First-principles data

monoclinic hafnium oxide, titanium on the hafnium site complexed with barium on the hafnium site, charge -3, spin 1/2, about C1 symmetry, nucleus: Ti with 6 O at 1.83 to 2.24 Å, part of the defect and with the most spin / r2SCAN on HSE06 geometries (remark: not checked against measurements; the sign means little, as η is near 1) / C_Q(⁴⁷Ti): 16.8 MHz
rutile TiO2 (P42/mnm), Pt on Ti's site, charge -1, spin 1/2, about D2h symmetry, nucleus: Ti with 6 O at 1.91 to 2.01 Å, 2.95 Å from the atom with the most spin, mean of 2 alike / DD-PBE0 on HSE06 geometries (remark: not checked against measurements) / C_Q(⁴⁷Ti): 17.7 MHz